Calculations on an Al atom (bonded to 2 C and Cl, and to N of the surface) of intact adsorbed AlMe2Cl on AlN(10-10) fully covered with Al-NH2 and N-H groups (one NH2 per top Al, one H per top N) (coverage 1.08 per nm²) with HSE06 ΔSCF on r²SCAN+rVV10 geometries (remark: not checked against measurements) yield an Al 2p3/2 core-level shift (CLS) referenced to Al coordinated by 2 C and Cl in the free AlMe2Cl molecule of -3.14 eV.

Calculations on a surface Al atom (bonded to 3 O, and to C and Co of the adsorbate; 0.5 Å above the adsorbate-free surface's top heavy atom) beside intact adsorbed dicobalt hexacarbonyl tert-butylacetylene on clean α-Al2O3(0001) slab (coverage 0.73 per nm²) with HSE06 ΔSCF on r²SCAN+rVV10 geometries (remark: its lab check passed, but had no case like this; a bond of the surface opens) yield an Al 2p3/2 CLS relative to the substrate component of 0.60 eV.